DFT results

crystal, symmetry, system, theory, remark, result
CdHg3MgSe5, Imm2, -, DFT-HSE06, -, theoretical min. direct gap 0.773 eV; optical transition energy (median) 4.572 eV
Mn3Al3SiGe2, #39, -, DFT-r2SCAN, -, formation energy from the elements -0.13 eV atom⁻¹
CrMoCN, #156, "+2% biaxial strain in the (0001) plane, other dimensions held", SevenNet-l3i5 (machine-learned potential), -, ΔE vs. the undeformed cell 20.69 meV/atom; mean in-plane stress σ_∥ (positive = tensile) 15.85 GPa
InGeP, #186, -4.5% biaxial strain in the (11-20) plane, DFT-PBEsol, doubtful, ΔE vs. the undeformed cell 13.11 meV/atom
In2AlP3, C2/m, +2.25% biaxial strain in the (001) plane, DFT-r2SCAN, -, lattice constant a 6.257 Å; length of lattice vector b 4.586 Å; lattice parameter c 8.507 Å; density ρ 4.802 g/cc; mean nearest-neighbour distance 2.516 Å; minimum distance from P to its nearest neighbors 2.260 Å
Re5Si, #65, on the lattice of Re5Ga, MS-B86bl, -, N(E) within ~0.2 eV of E_F 1.005 states/eV per atom
ScGa2AlN4, #6, at 4 GPa, r²SCAN+rVV10, -, average electron effective mass 0.29 m_e
LaSeCl, Pnma, -, DFT (LDA), -, theoretical energy gap 1.19 eV
RhNi2Cu2Al5, P4mm, -, PET-OMat-S (machine-learned potential), without LO-TO splitting, highest optical phonon frequency at Γ 372 cm⁻¹
C28H16S2, P21/c, at 1.5 GPa, r²SCAN+D3(BJ), -, wavenumber of the lowest-lying optical phonon at the Brillouin zone centre (negative if imaginary) 23.82 cm⁻¹
PbBi2HfO6, #146, -, MACE-MPA-0+D3(BJ) (machine-learned potential), -, Voigt–Reuss–Hill shear modulus 16.36 GPa; Young's modulus (Voigt–Reuss–Hill average) 45.99 GPa; single-crystal elastic constant C11 150.6 GPa; single-crystal elastic constant C12 130.8 GPa; single-crystal elastic constant C13 54.41 GPa; single-crystal elastic constant C33 70.15 GPa
CaAg6Ge2, P4/mmm, -, r²SCAN-L, -, N(E) within ~0.2 eV of E_F 0.277 states/eV per atom